* Sr2HfTaO6 (I4/m, tetragonal): AM05 volume 13 Å³ per atom
* LiAgCl2 (R-3m, rhombohedral), uniaxial [1-100] strain of +0.8%: optB88-vdW calculated band gap 2.7 eV